PBEsol gives the band of the Si-O stretch of OH bonded to Hf and Si (one mode per cell) at the reacting site after the step Hf-O-H* + InMe3 → Hf-O-InMe2* + CH4 (earlier: HfCl4 binds at O-H and loses Cl as HCl, then H2O replaces the grafted group's Cl with OH, releasing HCl (three times)) on OH-terminated α-cristobalite SiO₂(101) with 4.9 single Si-OH groups per nm² (1.6 nm² surface cell) (remark: not checked against measurements; noisy force constants; the product may have lower forms) an IIR per cell (E ⊥ surface) of 33 km/mol.
PBEsol predicts that the band of the rock of GeH3 bonded to Si (mixed with the motion of the slab's own bonds; 4 modes per cell) at the reacting site after the step Ge2H6(g) → GeH3* + GeH3* (at an adatom and the nearest rest atom (bare Si and bare Si)) on clean Si(111)-(2×2) adatom surface (1.5 nm² surface cell) (remark: not checked against measurements; the product may have lower forms) has an IIR per cell (E ⊥ surface) of 0.6 km/mol.